Simulation summary

HfTa$_2$CrC$_4$ (C2/m); r2SCAN; mean distance from the Ta site to its 6 nearest neighbours 2.218 Å
Ca$_2$RuTaO$_6$ (C2/m); r2SCAN; mean distance from the Ta site to its 6 nearest neighbours 1.980 Å
TaSnTeS2Se (Cm); r2SCAN+rVV10; mean distance from the Ta site to its 6 nearest neighbours 2.607 Å
HfTaS3Se (Cm); r2SCAN+D3(BJ); mean distance from the Ta site to its 6 nearest neighbours 2.499 Å